First-principles data

DFT-r2SCAN gives F interstitial in amorphous Ga-Zn-O (Ga:Zn = 1:5) (at a site where it rests at charge -1 as a fluoride ion, with F bonded to Zn at 2.00 Å, Zn at 2.14 Å, Zn at 2.37 Å, Fermi level at the conduction band minimum, against ½F2) (remark: a learned potential made the glass; not checked against measurements; one site in one model) an energy required to form the defect in charge state -1 of -3.15 eV.